Calculated properties

DFT-r2SCAN gives LiNiNpS3 (P21/m) a modulus of the nickel nuclear quadrupole coupling e²Qq/h of 14.4 MHz and a highest NQR transition frequency for Ni of 8.02 MHz.